{"compound": "glassy phosphosilicate network of composition Si₃₂P₄O₇₄ with 0.125 P atoms per Si", "system": "reaction P-O + HCl → P-Cl + H-O of one molecule with one P-O bond, for cleavage of one typical 1.57 Å bond between the P under attack (bound to 4 O) and the departing O (bound to 1 P and 1 Si, bond angle 134°)", "method": "transition-state theory on r2SCAN+rVV10", "remark": "not checked against measurements; the glass is a bond-switching model; rough, as the saddle's unstable mode wasn't resolved; no tunnelling or back reaction", "log10 of the prefactor in s⁻¹ (including the zero-point term, 900 °C)": 11.5}
{"compound": "bare C54-TiSi2(001)", "system": "MoO2Cl2 adsorbed on a full inhibitor layer of trimethoxy(propyl)silane (bound by Si(nPr)(OMe)3 → SiC5H13O2* + CH3O*; 1.3 per nm²), less one molecule per cell,, 1.57 nm² cell", "method": "r2SCAN+rVV10", "remark": "the slab has a lower form", "shortest distance from the molecule's O to the surface's Si [Å]": 1.78, "shortest distance from the molecule's O to the surface's Ti [Å]": 1.88, "shortest distance from the molecule's Mo to the surface's Si [Å]": 2.36, "height of the precursor's Mo above the undisturbed layer's top heavy atom [Å]": -1.8, "net Bader charge of the adsorbed molecule [e]": -2.31}
{"compound": "gas-phase dissociation SiCl2(NHtBu)⁺ → SiCl2 + NHtBu⁺ (rearranged)", "method": "ωB97M-V//ωB97X-D3(BJ)", "remark": "not checked against measurements", "dissociation energy at 0 K [eV]": 0.79}
{"compound": "O-site N in amorphous In-Ga mixed oxide ([In]:[Ga] = 2:1)", "system": "on a threefold-coordinated O site with Ga (1.87, 1.92 Å) and In (2.24 Å) neighbors in the pristine host", "method": "DD-PBE0", "remark": "a learned potential made the glass; not checked against measurements, and a related check on crystals missed; a single hole may be bound too weakly; one site in one model; may include the glass's own relaxation", "effective correlation energy U [eV]": -1.18}
{"compound": "Cu/RuO₂(110) (single adatom, bare surface)", "method": "rev-vdW-DF2", "remark": "the same calculation in r2SCAN+rVV10 missed its lab check on barriers", "hopping diffusion barrier in the easiest direction [eV]": 0.285, "hopping diffusion barrier in the second easiest direction [eV]": 0.774}
{"compound": "gas-phase reaction MoH2Cp2 + HOSiH2OSiH2OH → MoH(OSiH2OSiH2OH)Cp2 + H2", "system": "path: proton relay through the neighboring OH; second reactant: a molecular model of a pair of neighbouring silanols; surface modeled: silica", "method": "transition-state theory with Eckart tunneling on r2SCAN-D4//ωB97X-D3(BJ)", "remark": "not checked against measurements; the direct proton transfer may be lower", "log10 of the rate constant in cm³ molecule⁻¹ s⁻¹ (100 °C, high-pressure limit)": -36.4, "log10 of the rate constant in cm³ molecule⁻¹ s⁻¹ (200 °C, high-pressure limit)": -32.2, "log10 of the rate constant in cm³ molecule⁻¹ s⁻¹ (300 °C, high-pressure limit)": -29.4, "log10 of the rate constant in cm³ molecule⁻¹ s⁻¹ (400 °C, high-pressure limit)": -27.4}
{"compound": "amorphous indium gallium zinc oxide with an atomic ratio of In:Ga:Zn = 2:1:2", "system": "O atom (bonded to 2 In and 1 Ga; 3.28 Å from the defect) at an O vacancy (charge 0; the missing O was bonded to 2 In, 1 Ga and 1 Zn; nearest metals Zn at 1.5 Å, In at 1.9 Å, Ga at 2.5 Å, In at 2.6 Å and Zn at 3.1 Å)", "method": "DFT (r2SCAN)", "remark": "such values missed their lab check; a learned potential made the glass", "quadrupole coupling C_Q of ¹⁷O [MHz]": 5.21, "field-gradient asymmetry η": 0.61}
{"compound": "H-covered AlN(0001)", "system": "reaction CH3(g) + H* → CH4(g) (abstraction by a radical) at a surface Al atom, H on three top atoms in four, 1.00 nm² cell", "method": "HSE06-D3(BJ)//r2SCAN+rVV10", "remark": "r2SCAN+rVV10 missed its lab check on barriers", "activation barrier (from the adsorbed state) [eV]": 0.44, "transition-state energy (relative to the separated reactants) [eV]": -0.65, "reverse barrier (from the adsorbed products) [eV]": 0.99, "overall barrier (largest rise from any state to a later one, desorption included) [eV]": 0.63}
{"compound": "gas-phase dissociation ZnEt(SiMe3) → Zn(SiMe3) + C2H5", "method": "ωB97M-V//ωB97X-D3(BJ)", "remark": "not checked against measurements", "bond dissociation energy at 0 K [eV]": 2.71}
{"compound": "bulk ZnO (P63mc) in which beryllium occupies 6.25% of the zinc positions (impurity density 2.6×10²¹ cm⁻³)", "system": "periodic dopants in the neutral charge state, lattice vectors of the r2SCAN-relaxed undoped host, spin-orbit effects omitted", "method": "HSE06 on r2SCAN geometries", "remark": "not checked against measurements", "number of free carriers per dopant in the host's bands": 0.00, "computed band gap of the undoped host [eV]": 2.514, "computed gap between the doped cell's filled and empty bands (at the sampled k-points) [eV]": 2.603}
{"compound": "(530) symmetrical tilt boundary (Σ = 17, [001] axis) in f.c.c. Au", "method": "DFT (r2SCAN)", "shortest Au-Au distance [Å]": 2.65}
{"compound": "1 ML H(fcc)/Ru(0001)", "system": "surface Ru atom (bonded to 3 H and 9 Ru, and to C of the adsorbate; 0.7 Å above the adsorbate-free surface's top heavy atom) beside intact adsorbed 1,3-dimethylimidazol-2-ylidene, coverage 0.99 × 10¹⁴ cm⁻²", "method": "r2SCAN ΔSCF on r2SCAN+rVV10 geometries", "remark": "its lab check passed, but had no case like this; at best metastable, as a reacted form is lower", "core-level Ru 3d5/2 binding energy (from the Fermi level, calibrated to one measured line) [eV]": 279.98, "core-level Ru 3d5/2 binding-energy shift (relative to the substrate's own line) [eV]": -0.01, "initial-state part of the Ru 3d5/2 shift (relative to the substrate's own line) [eV]": -0.18, "final-state (screening) part of the Ru 3d5/2 shift (relative to the substrate's own line) [eV]": 0.17}
{"compound": "the gas-phase dissociation OsI3 → OsI2 + I", "method": "CCSD(T)//ωB97X-D3(BJ)", "remark": "not checked against measurements", "bond dissociation energy at 0 K [eV]": 2.03}
{"compound": "β-Si₃N₄(0001) (6.0 NH₂/nm², 6.0 NH/nm²)", "system": "C atom (in C6H18HfN3; bonded to 3 H and N; one of 6 alike) of the adsorbed product of the step N-H* + HfCp(NMe2)3 → N-Hf(NMe2)3* + CpH, coverage 0.67 × 10¹⁴ cm⁻²", "method": "HSE06 ΔSCF on r2SCAN+rVV10 geometries", "remark": "not checked against measurements; the product may have lower forms", "core-level C 1s binding-energy shift (relative to C bonded to 3 H and N in gaseous HfCp(NMe2)3) [eV]": -1.54}
{"compound": "Na/Ga co-substituted ZnO in the layered hexagonal phase, kept flat, with cation-site fractions of 25% and 25%, respectively", "system": "0 GPa, Zn₂₄Na₁₂Ga₁₂O₄₈ quasirandom supercell, single configuration", "method": "HSE06 on r2SCAN+rVV10 geometries", "remark": "not checked against measurements", "energy relative to the wurtzite phase [meV per formula unit]": 71.8}
{"compound": "zinc-blende silicon carbide", "system": "Al_Si, -1 charge state, 1 × 10²⁰ defects per cm³, excluding phonon scattering by free carriers", "method": "r2SCAN + T-matrix and Boltzmann transport", "remark": "this method missed its lab check on dopants that give free carriers; the defect's scattering is probably a little low", "lattice thermal conductivity at 300 K (free paths limited by boundaries to 20 nm) [W/(m K)]": 36.1, "lattice thermal conductivity at 300 K (free paths limited by boundaries to 100 nm) [W/(m K)]": 102, "lattice thermal conductivity at 300 K (free paths limited by boundaries to 1000 nm) [W/(m K)]": 236}